formula & case & method & remark & core-electron binding-energy shift, Si 2p3/2, relative to Si bonded to 2 H and 2 N in SiH2(NEt2)2 gas [eV] \\
\hline
Si(100)-p(2×2) (clean, buckled dimers) & Si atom (in C4H12NSi; bonded to 2 H and N, and to Si of the surface) of reacted SiH2(NEt2)2 (split into C4H12NSi (on Si) and C4H10N (on Si)), coverage 0.42 per nm² & HSE06 ΔSCF on r²SCAN+rVV10 geometries & not checked against measurements; other products may be lower & 0.04 \\